Calculated properties

Pt2B in No. 194, (10-11) slab, slab thickness = 7.3 Å
functional: hybrid DFT (HSE06)
remark: doubtful
density of states N(E) averaged over approximately EF ± 0.2 eV: 0.268 states/eV per atom

Co2Pd3Ni4 in No. 12, (001) slab, slab thickness = 11.0 Å
functional: HSE12
density of states N(E) averaged over approximately EF ± 0.2 eV: 0.242 states/eV per atom
spin polarisation in the vicinity of the Fermi level: -13.13 %
largest local spin magnetic moment μ_spin: 2.519 μB

Ag3SF2 in No. 71, (010) slab, slab thickness = 7.3 Å
functional: r2SCAN+SOC
density of states N(E) averaged over approximately EF ± 0.2 eV: 0.265 states/eV per atom

ScTi3 in No. 63
functional: DFT (r2SCAN)
density of states N(E) averaged over approximately EF ± 0.2 eV: 0.823 states/eV per atom